Task: estimate the r2SCAN meta-GGA result for an O atom (bonded to 1 In, 1 Ga and 2 Zn; 3.52 Å from the defect) at an O vacancy with one H 2.3 Å away (charge +1; as H on metal; the missing O was bonded to 1 In, 1 Ga and 1 Zn; the metals nearest to the vacant site are In at 2.1 Å, Zn at 2.4 Å, Ga at 3.3 Å, In at 3.5 Å and Zn at 3.7 Å) in low-density a-InGaZnO$_4$ (ρ = 5.24 g/cm³) (remark: such values missed their lab check; a learned potential made the glass; includes a lasting rearrangement of the glass).
Answer: quadrupole coupling C_Q of ¹⁷O 2.68 MHz and field-gradient asymmetry η 0.67

Q: What does PBEsol on HSE06 geometries give for interstitial Ag in beta-Si3N4 [P63/m] (charge 0, spin 1/2, about C3h symmetry, nucleus: Si with 4 N at 1.72 to 1.77 Å, 2.71 Å from the atom with the most spin, mean of 3 alike) (remark: the isotropic part lacks core polarization)?
A: The isotropic ²⁹Si hyperfine coupling a is 2.44 MHz and the axial ²⁹Si hyperfine coupling b (A∥ = a + 2b) is -1.04 MHz.

Q: What does r2SCAN + T-matrix give for N on As's site in cubic BAs [F-43m] (charge -1, 1 unpaired electron, N relaxed off the site) (remark: not checked against measurements; leaves out scattering by the defect's spin or reorientation)?
A: The lowest resonant phonon-scattering frequency (sharp or broad, from the scattering phase shifts) is 6.9 THz.

Task: estimate the r2SCAN meta-GGA result for an O atom (bonded to 1 In, 1 Ga and 1 Zn; 2.57 Å from the defect) at an O vacancy holding two H (charge 0; as two H on metals; the missing O was bonded to 1 In, 1 Ga and 1 Zn; nearest metals Ga at 1.7 Å, Zn at 2.1 Å, In at 2.3 Å, Ga at 3.3 Å and Ga at 3.7 Å) in amorphous phase of In-Ga-Zn-O with 1:4:1 cation stoichiometry (remark: not checked against measurements; a learned potential made the glass; with the core hole its sign may differ).
Answer: initial-state O 1s binding-energy shift (relative to its element's mean in the defect-free film) -0.43 eV and initial-state O 1s binding-energy shift (relative to the same atom without the defect) -0.28 eV

Task: estimate the HISS result for substitutional Re on the In site in bixbyite indium sesquioxide (In site with O coordination number 6 and average bond distance 2.18 Å, supercell moment 2 μB for charge +2, 3 μB for charge +1, metastable atomic arrangement for charge +2) (remark: this method missed its lab check).
Answer: transition level above valence band (+2/+1) 2.11 eV and transition level below conduction band (+2/+1) 1.44 eV

Q: What does r2SCAN+rVV10 give for the reaction MeOH → OMe* + H* (dissociative adsorption) on bare anatase TiO$_2$(101) (calculated in a cell of 1.16 square nanometers) (remark: charges from the smooth valence density)?
A: The total Bader charge of the atoms that came from the gas (at the transition state) is 0.06 e and the total Bader charge of the atoms that came from the gas (with the products adsorbed) is 0.19 e.

Q: What does RPBE give for titanium at the coincidence-lattice interface of iridium (111) with the tantalum-terminated (0001) face of WC-type TaN (1 solute per 1.02 nm², 16:13 surface unit cell match, twist angle 13.9°, TaN strain 2.7% and 2.7%) (remark: the same calculation in r2SCAN missed its lab check; an idealized interface, with no sites tried inside the TaN; the conductor would break within itself first)?
A: The Rice-Wang change in the work of separation per solute atom (negative if embrittling) (solute on the Ir fracture surface) is -0.36 eV.

Q: What does r2SCAN meta-GGA give for substitutional Zr on the Ti site in rhombohedral barium titanium oxide [R3m, No. 160]?
A: The Bader charge of the Zr atom (defect charge 0) is 2.61 e.

Task: estimate the r2SCAN meta-GGA result for substitutional Ge on the Zn site in sphalerite zinc(II) selenide (charge state +2).
Answer: distance from Ge to Se (the 4 nearest Se) 2.41 Å and stretching force constant between Ge and Se (the 4 nearest Se) 6.4 eV/Å²

Q: What does rev-vdW-DF2 give for the dissociation of adsorbed H$_2$ into 2 adsorbed H on Al-terminated Al$_3$Ta(110) precovered with C at 10.0 atoms/nm² (1.4 nm² of surface per periodic cell) (remark: this method missed its lab check on clean surfaces' barriers; the surface itself rearranges; counts from the reactant's rearranged layer; may include a further rebuilding of the surface; a lower path may have been missed)?
A: The energy of the transition state relative to the gas-phase reactant is 0.33 eV.

Task: estimate the r2SCAN meta-GGA result for orthorhombic hafnium dioxide (HfO$_2$) [Pca2$_1$, No. 29] (polar orthorhombic, shortest axis b and longest a, tensile loading along [001] with the other five stress components relaxed).
Answer: Young's modulus (at small strain) 360 GPa

Task: estimate the r2SCAN+rVV10 result for the reaction Si-Si + H2 → Si-H + H-Si of one molecule with one Si-Si bond in silicon-rich hydrogenated amorphous silicon nitride (SiN:H) with 13% H (modelled as Si52N56H16) (at one 2.37 Å bond picked as typical, with the attacked Si bonded to 1 H, 2 N and 1 Si, and the leaving Si to 2 N and 2 Si at angles of 105°, 115° and 124° to the bond) (remark: not checked against measurements; the glass is a bond-switching model).
Answer: energy of the molecule beside the bond before it reacts (relative to the free gas and the empty glass) 1.68 eV

Q: What does PW6B95-D3(BJ)//ωB97X-D3(BJ) give for the reactant complex of the gas-phase abstraction Ni(tmeda)Cl2 + NH2 → Ni(CH3N(CH2)CH2CH2N(CH3)CH3)Cl2 + NH3 (doublet; tmeda: tetramethylethylenediamine) (remark: not checked against measurements; spin-contaminated)?
A: The enthalpy at 298 K relative to the separated reactants is -82.0 kJ/mol.

Q: What does LAK on r2SCAN geometries give for bulk InP (F-43m) in which 3.12% of the phosphorus sites are occupied by antimony (impurity density 6.1×10²⁰ cm⁻³) (ordered neutral dopants, r2SCAN+rVV10 lattice parameters of the pristine host, spin-orbit coupling neglected) (remark: not checked against measurements)?
A: The band velocity relative to the undoped band's (corrected for the array's band folding, conduction band, at the level that one electron per dopant would reach) is 1.01, the spectral weight kept by the unfolded band (conduction band, at the level that one electron per dopant would reach) is 96 %, the share of the band on Sb (conduction band, at the level that one electron per dopant would reach) is 0.8 % and the share of the band on the replaced atom before doping (conduction band, at the level that one electron per dopant would reach) is 1.3 %.

Task: estimate the HSE06 ΔSCF on r2SCAN+rVV10 geometries result for an N atom (in a molecule with no bond to the surface; bonded to 2 H and C; accepting an H bond from O, donating an H bond to O) of intact adsorbed tBuNH2 on α-cristobalite SiO$_2$(101) surface with 4.9 single silanol groups per nm² (adsorbate coverage of 0.61 per nm²) (remark: its lab check passed, but had no case like this).
Answer: core-level N 1s binding energy (from the vacuum level of the adsorbate-free surface, calibrated to one measured line) 405.02 eV

Task: estimate the rev-vdW-DF2 result for CCCHO adsorbed on the Ir (100) facet (remark: this method missed its lab check).
Answer: formation energy (against CH4(g), H2O(g) and H2(g)) 3.65 eV